Computed values

We ran r2SCAN on Sn₄Ni₃U₃ (space group I-43d) and found that its shortest Ni–Sn bond length is 2.62 Å and its shortest U–Ni bond length is 2.89 Å.